Simulation summary

Task: estimate the HSEsol result for rhombohedral Al5P2As2Bi (R3m) (biaxially strained by -1.5% in the (0001) plane).
Answer: electronic DOS in a window of about ±0.2 eV centered on the Fermi energy 0.054 states/eV per atom, strain energy per atom 5.368 meV atom⁻¹ and mean in-plane stress (negative in compression) -2.433 GPa

Q: What does r2SCAN give for trigonal BaSi2 (P-3m1) (-0.8% strain applied along the [11-20] axis)?
A: The electronic DOS in a window of about ±0.2 eV centered on the Fermi energy is 0.285 states/eV per atom, the average vF is 5.723 10⁵ m/s, the isotropically averaged Drude plasma energy is 3.371 eV, the ρ × λ (directional average) is 28.92 10⁻¹⁶ Ω m², the strain energy per atom is 0.430 meV atom⁻¹ and the σ_uniaxial (tensile > 0) is -0.741 GPa.

Q: What does SCAN give for cubic ScHfW4 (F-43m)?
A: The electronic DOS in a window of about ±0.2 eV centered on the Fermi energy is 0.639 states/eV per atom.

Q: What does HSE06 give for Co2GaAl (Fm-3m)?
A: The electronic DOS in a window of about ±0.2 eV centered on the Fermi energy is 0.239 states/eV per atom and the average vF is 4.065 10⁵ m/s.